Computed values

Calculations on NaCrMoS4 (P2/m) with DFT-PBE (remark: doubtful) yield an atomic volume of 20 Å^3/atom.